LiMnCO₇S [P2₁] was studied in r2SCAN+U, where its number of electrons in occupied 2p states per O atom equals 4.8 and its occupied O 2p band center relative to the valence band maximum equals -3.46 eV.